First-principles data

Crystal; Symmetry; Theory; Result
Ti4PdPt3Sn2Si2; Cmm2; r2SCAN; mean separation ⟨d⟩ between silicon and its 4 closest neighbors 2.547 Å
monoclinic Ge3SnSi2N8; No. 6; PBEsol; "mean separation ⟨d⟩ between silicon and its 4 closest neighbors 1.772 Å; mean separation ⟨d⟩ between tin and its 4 closest neighbors 1.972 Å"
monoclinic SnSi2O6; No. 5; PBE; mean separation ⟨d⟩ between silicon and its 4 closest neighbors 1.636 Å
monoclinic SiGe3O8; No. 5; PBEsol; "mean separation ⟨d⟩ between silicon and its 4 closest neighbors 1.631 Å; mean separation ⟨d⟩ between germanium and its 4 closest neighbors 1.750 Å"